First-principles data

r²SCAN predicts that a Ga dangling bond (backed by two As and one O) with added SH near the interface of Al2O3 on cation-terminated In0.5Ga0.5As(001) (0.3 Å into the In0.5Ga0.5As from interface 2, the lower cation-terminated (001) face of In0.5Ga0.5As against Al2O3) (remark: one site in one model; the passivant also bonds to other atoms; this method missed its lab check) has a length of the S-H bond, charge 0 of 1.346 angstrom, a ν̃_harm(S-H), charge state 0 of 2623 1/cm, an anharmonic sulfur-hydrogen stretching wavenumber, charge 0 of 2512 1/cm, a harmonic S–D stretching frequency, charge state 0 of 1883 1/cm and an anharmonically corrected S-D stretch wavenumber for charge state 0 of 1826 1/cm.